First-principles data

gaseous CoCl2(C2H4)⁻, triplet, anion of: dichloro(ethylene)cobalt by ωB97X-D3(BJ) → ZPE 1.505 eV
gaseous Al(CH2tBu)Cl2⁻, doublet, anion of: dichloro(neopentyl)aluminium by ωB97X-D3(BJ) → ZPE 4.135 eV
gaseous MoO(OMe)⁺, triplet, cation of: methoxooxomolybdenum by ωB97X-D3(BJ) → ZPE 1.221 eV, smallest harmonic wavenumber 60 cm⁻¹, maximum harmonic wavenumber ν̃_max 3192 cm⁻¹
gaseous Zr(NMe2)2(OH)2⁺, doublet, cation of: bis(dimethylamido)dihydroxozirconium by ωB97X-D3(BJ) → ZPE 5.138 eV
gaseous GeCl2(NH3)⁺, doublet, cation of: amminedichlorogermanium by ωB97X-D3(BJ) → ZPE 1.155 eV, smallest harmonic wavenumber 92 cm⁻¹, maximum harmonic wavenumber ν̃_max 3541 cm⁻¹
gaseous Te(SiMe3)F⁺, doublet, cation of: fluoro(trimethylsilyl)tellurium by ωB97X-D3(BJ) → ZPE 3.105 eV
gaseous Si(OH)⁻, triplet, anion of: hydroxosilicon by ωB97X-D3(BJ) → ZPE 0.332 eV
gaseous GaHBr2, name: dibromohydridogallium by ωB97X-D3(BJ) → ZPE 0.240 eV
gaseous TiCl4(PMe3)⁺, doublet, cation of: tetrachloro(trimethylphosphine)titanium by ωB97X-D3(BJ) → ZPE 3.276 eV
gaseous TeH(NHMe)⁻, doublet, in loosely held pieces, anion of: hydrido(methylamido)tellurium by ωB97X-D3(BJ) → ZPE 1.512 eV, smallest harmonic wavenumber 37 cm⁻¹, maximum harmonic wavenumber ν̃_max 3327 cm⁻¹
gaseous CdH⁺, singlet, cation of: cadmium monohydride by ωB97X-D3(BJ) → ZPE 0.116 eV, harmonic wavenumber (ω_e) 1874 cm⁻¹
gaseous Mo(CF3)F5, name: pentafluoro(trifluoromethyl)molybdenum by ωB97X-D3(BJ) → ZPE 0.744 eV